First-principles data

When Fe on Si's site in alpha-quartz SiO2 (P3221) (net spin 5 μB at charge -1 and 4 μB at charge -2) is calculated with DD-r²SCAN, the (-1/-2) CTL above the VBM is 8.95 eV and the (-1/-2) CTL below the CBM is 1.64 eV. We ran LAK ΔSCF on r²SCAN geometries on an O atom (of a hydroxyl; neighbours Ga at 2.03 Å (which has 5 O), In at 2.30 Å (4 O); H at 0.980 Å; 0.98 Å from the defect) at interstitial H (charge -1; as a hydroxyl; nearest metals Ga at 2.4 Å, Ga at 2.7 Å, In at 2.7 Å, Ga at 2.8 Å and Ga at 3.1 Å) in amorphous oxide with a metal composition of In:Ga:Zn = 2:1:1 (remark: a learned potential made the glass; the structure isn't a minimum in HSE06; it may ionize in a larger cell; metals trap two of the electrons, and in HSE06 such forms are almost never as stable as charge +1; without the cell's charged background, about 0.2 eV higher per unit of positive charge) and found that its ΔEB(O 1s) with respect to the pristine-film O average is 1.27 eV. We ran r²SCAN ΔSCF on r²SCAN+rVV10 geometries on an O atom (bonded to C, and to Zn of the surface) of intact adsorbed HCOOH on pristine am-InGaZnO4 surface (coverage 0.86 per nm²) (remark: its lab check passed, but had no case like this; one small patch, and a learned potential made the glass; at best metastable, as a reacted form is lower; less sure, as electrons probably drifted into a level that the hole pulls down) and found that its O 1s core ionization energy (relative to the vacuum level of the surface with no adsorbate, calibrated using one experimental peak) is 538.96 eV, its O 1s binding energy shift relative to the substrate peak is 2.92 eV and its O 1s XPS shift due to final-state effects, measured from the substrate's own peak is 1.46 eV. We ran rev-vdW-DF2//r²SCAN+rVV10 on SiH2I2 adsorbed on a full inhibitor layer of aniline (bound by aniline → C6H6N* + ½ H2; 2.0 per nm²) on bare W(110) (1.48 nm² cell) (remark: not checked against measurements) and found that its non-dissociative adsorption energy (negative if bound) is -2.93 eV. When Ir3ScB (Pm-3m, No. 221) (r2SCAN structure) is calculated with r²SCAN, the average Fermi velocity is 4.72 ×10⁵ m/s. We ran B2GP-PLYP-D3(BJ)//ωB97X-D3(BJ) on the gas-phase dissociative electron attachment e⁻ + SnCl4(NCMe) → SnCl3(NCMe)⁻ (as loosely held pieces) + Cl (NCMe: acetonitrile) (remark: not checked against measurements) and found that its 0 K thermochemical threshold energy is -0.87 eV. We ran rev-vdW-DF2//r²SCAN+rVV10 on the reaction Hf(NMe2)4 → Hf(NMe2)3* + NMe2* (Hf(NMe2)4 = tetrakis(dimethylamido)hafnium) at a full inhibitor layer of C6H6 (bound by C6H6 → C6H6*; 2.5 per nm²) on clean ruthenium (0001) surface (1.57 nm² cell) (remark: not checked against measurements; the inhibitors move aside, over an unknown barrier) and found that its reaction energy with the products still adsorbed, referenced to the separated reactants is 0.68 eV. We ran ωB97M-V//r²SCAN+rVV10 on tetrakis(ethylmethylamido)hafnium adsorbed on a full inhibitor layer of acetic acid (bound by AcOH + OH* → C2H3O2* + H2O; 6.7 per nm²), less one molecule per cell, on OH-terminated amorphous HfO2 (6.7 OH nm⁻²) (1.19 nm² cell) (remark: not checked against measurements; crowded by its periodic images; one patch of a glass that a learned potential made) and found that its non-dissociative adsorption energy (negative if bound) is -1.13 eV. We ran PBEsol (partly with r²SCAN force constants) + T-matrix and Boltzmann transport on interstitial Ta in 3C-SiC (F-43m) (charge +3, no free-carrier scattering, 1e20 defects/cm³) (remark: the same calculation in r2SCAN missed its lab check on dopants that give free carriers; the defect's scattering is probably a little low; may not be converged in the phonon mesh; from a small supercell, whose images affect the defect strongly; rough, as a distortion around the defect is nearly unstable) and found that its lattice thermal conductivity (T = 300 K, boundary mean free path Λb = 20 nm) is 24.1 W/m·K, its lattice thermal conductivity (T = 300 K, boundary mean free path Λb = 100 nm) is 42.8 W/m·K and its lattice thermal conductivity (T = 300 K, boundary mean free path Λb = 1000 nm) is 57.0 W/m·K. We ran LDA on r²SCAN+rVV10 geometries on a freestanding corundum-type Al2O3 (α phase, R-3c) nanosheet with (11-20) faces and a thickness of 6 cation layers (indexed on a 4.8 × 4.8 × 13.0 Å cell, with 4 H2O taken up on each face per 36 Å² cell) (remark: not checked against measurements) and found that its 0 K formation energy E_f relative to bulk corundum (R-3c) and H2O(g) is -201.5 meV per cation. We ran ωB97M-V/SMD//B3LYP-D4 on the Ge–H bond-breaking reaction between HCl and the GeH(GeH3)2–H cluster model of Ge in water (3 further explicit waters, etchant at 1 mol/L, its parts already together, direct path with no adduct) (remark: this method missed its lab check; ωB97M-V's barriers for Ge and SiGe are far above those from measured etch rates) and found that its gas-phase electronic energy component of the Gibbs free energy of activation at 25 °C is 40.1 kJ mol⁻¹, its implicit solvation contribution to the free energy barrier at 25 °C is 32.3 kJ mol⁻¹, its ΔZPE‡ at 25 °C is -4.4 kJ mol⁻¹, its thermal enthalpy contribution to ΔG‡ at 25 °C is 4.8 kJ mol⁻¹ and its −TΔ‡S (25 °C) is 43.2 kJ mol⁻¹. When MoSi2-type Zr2Pd (I4/mmm) (r2SCAN structure) is calculated with LAK, the resistivity–mean free path product for transport along a, constant-λ approximation is 12.2 ×10⁻¹⁶ Ω m², the ρ₀λ product along c (constant mean free path approximation) is 14.8 ×10⁻¹⁶ Ω m² and the ρλ product (constant mean free path, from the direction-averaged conductivity) is 13.0 ×10⁻¹⁶ Ω m². We ran scalar-relativistic Hartree-Fock on the isolated neutral K–Sc diatomic system (lowest electronic state found, relative to the separate atoms) (remark: not checked against measurements) and found that its interaction energy at a separation of 0.2 Å is 7766.3 eV, its interaction energy at a separation of 0.25 Å is 4997.2 eV, its interaction energy at a separation of 0.3 Å is 3299.0 eV, its interaction energy at a separation of 0.35 Å is 2262.1 eV, its interaction energy at a separation of 0.4 Å is 1612.0 eV and its interaction energy at a separation of 0.45 Å is 1178.9 eV. We ran rev-vdW-DF2 on the band of the Si-H stretch of SiH bonded to three Si (5 modes per cell) at the reacting site before the step Si-H* + MoO2Cl2 → Si-MoO2Cl* + HCl on hydrogen-terminated silicon (110) with one hydrogen atom on every surface atom (1.3 nm² cell) and found that its intensity-weighted mean harmonic frequency is 2069 cm⁻¹. When the reaction Al(C2H5)3I* + Cu* → Al(C2H5)2I* + Cu(C2H5)* on Al-terminated θ-CuAl2(001) is calculated with optB88-vdW//rev-vdW-DF2 (remark: this method puts whole depositions too far uphill; the surface itself rearranges), the energy of reaction with all species adsorbed separately is -0.23 eV. We ran r²SCAN+rVV10 on W_3 cluster on monolayer MoSe2 (lowest heaped or upright form) and found that its shortest W-W bond length in the cluster is 2.20 Å, its closest contact with a surface Se atom is 2.47 Å, its Q_Bader of the cluster is 0.87 e, its net Hirshfeld spin moment of the cluster is 1.1 μ_B and its cluster–support adhesion energy, E_adh (gas-phase cluster fixed in the adsorbed geometry as reference, positive for binding) is 3.18 eV. When the etch step HCl(g) → Cl (on 1 Al) + H (on 3 Al) (HCl breaking its H-Cl bond) on bare Al(111) (1.10 nm² cell) is calculated with transition-state theory on RPBE//r²SCAN+rVV10 (remark: not checked against measurements), the log10 of the gas-surface reaction rate per open site in s⁻¹ at 1 Torr and 25 °C, gas phase as the initial state is -1.7, the log10 of the gas-surface reaction rate per open site in s⁻¹ at 1 Torr and 250 °C, gas phase as the initial state is 0.6 and the log10 of the gas-surface reaction rate per open site in s⁻¹ at 1 Torr and 600 °C, gas phase as the initial state is 2.0. When the reaction CHCHCHC* → CHCHC* + CH* on Si-terminated TiSi(210) (axes b < c < a) is calculated with r²SCAN+rVV10//rev-vdW-DF2 (remark: not checked against measurements), the energy of reaction with all species adsorbed separately is 0.54 eV. We ran HSE on O interstitial in amorphous In-Ga-Zn-O (In:Ga:Zn = 1:2:1) (at a site where it rests at charge 0 as a peroxide ion, with O bonded to Ga at 1.91 Å, Ga at 2.11 Å, and O bonded to Ga at 1.95 Å, Zn at 2.03 Å, Fermi level at the conduction band minimum, against ½O2) (remark: a learned potential made the glass; not checked against measurements, and a related check on crystals missed; one site in one model; includes a lasting rearrangement of the glass) and found that its E_form, charge state -2 is -1.08 eV. When wurtzite GaN with Ca on 16.7% of the cation sites and Zr on 16.7% of the cation sites (stress-free, one quasi-random Ga32Ca8Zr8N48 cell, uniform polarization reversal through the layered hexagonal structure) is calculated with GGA-PBEsol (remark: not checked against measurements), the polarization switching barrier is 213.1 meV per formula unit, the ΔE(reversed − initial), same dopant site occupancy is -2.6 meV per formula unit and the Ps = ΔP/2 along the c axis is 113.2 μC/cm². We ran transition-state theory on rev-vdW-DF2//r²SCAN+rVV10 on the reaction N-H* + Ru(tmm)(CO)3 → N-Ru(CO)3(tmm·H)* (Ru(tmm)(CO)3 = tricarbonyl(trimethylenemethane)ruthenium) at a full inhibitor layer of acetylacetone (enol) (bound by Hacac + NH2* → C5H7O2* + NH3; 3.4 per nm²), less one molecule per cell, on a-Si3N4 slab terminated by NH2 (4.3 nm⁻²) and NH (4.3 nm⁻²) (1.16 nm² cell, gas at 10 Pa) (remark: not checked against measurements; its edge-sharing tetrahedra may be unusually reactive; one patch of a glass that a learned potential made; other bonds change too; the product can fall back, so it assumes a further step that takes 1 s; the slab has a lower form; with estimated vibrations) and found that its log10 of the site-normalised net rate (s⁻¹) at 150 °C, parallel reactions not considered is -27.5, its log10 of the site-normalised net rate (s⁻¹) at 250 °C, parallel reactions not considered is -23.2 and its log10 of the site-normalised net rate (s⁻¹) at 350 °C, parallel reactions not considered is -21.6. We ran HSE on hydrogen substituting for tellurium (H_Te) in alpha-germanium telluride (remark: a further charge may be stable; a charge may not be stable; this method missed its lab check) and found that its most positive stable charge state is 1 e and its minimum stable charge state is -1 e. We ran GGA-PBEsol on C diffusion along the Σ5 (001) twist grain boundary in fcc Rh (remark: the same calculation in r2SCAN missed its lab check; may depend on the cell's width) and found that its carbon interstitial migration energy in the [-130] direction is 1.15 eV. We ran a collision-limit estimate on CCSD(T)//PBE0-D3(BJ) with Lindemann falloff on the gas-phase reaction Al(iPr-amd)Cl2 → Al(CH3CH(CH3)NC(CH3)NCHCH3)Cl2 + CH3 (iPr-amd: N,N'-diisopropylacetamidinate) (remark: not checked against measurements) and found that its upper bound on the rate constant as log10(k/s⁻¹), 300 °C, 100 Pa N2 is -10.6.